Calculated properties

* La2NiSn4 in Amm2: HSE computed band gap 0.00 eV
* TaPt3Ni in C2/c: SevenNet-0 (machine-learned potential) lowest optical phonon at the zone centre (negative if imaginary) 39.90 cm⁻¹
* Ti3Nb2Ru5 in P2/m, (110) surface, 5.6 Å film: HISS computed band gap 0.00 eV
* BaCrP2O7 in P-1, neutral Ba interstitial, 44-atom cell: HSE computed widest gap near the Fermi level 2.424 eV, computed gap between filled and empty levels 2.424 eV, net spin moment of the cell 18 μB, largest spin moment on one atom 3.996 μB